We ran DFT-r2SCAN on BaYbInF7 (space group P2/c, #13) (remark: the magnetic order is undecided) and found that its maximum local moment m_max is 0.29 Bohr magnetons, its magnetic polarization J is 0.00 T, its spin polarization ratio at the Fermi energy (absolute value) is 3 % and its energy gain of the FM state over the most stable alternative spin configuration is -1 meV per magnetic atom. When Cr2Sn2S5 (space group P-1, #2) is calculated with r2SCAN+rVV10, the maximum local moment m_max is 2.63 Bohr magnetons, the magnetic polarization J is 0.00 T and the energy gain of the FM state over the most stable alternative spin configuration is -61 meV per magnetic atom. When Cu3MgO4 (space group Pmm2, #25) is calculated with r2SCAN+U, the maximum local moment m_max is 0.69 Bohr magnetons, the magnetic polarization J is 0.00 T and the energy gain of the FM state over the most stable alternative spin configuration is -78 meV per magnetic atom. When Cu2SiO4 (space group P4_2/mcm, #132) is calculated with r2SCAN+U, the maximum local moment m_max is 0.68 Bohr magnetons, the magnetic polarization J is 0.00 T and the energy gain of the FM state over the most stable alternative spin configuration is -13 meV per magnetic atom.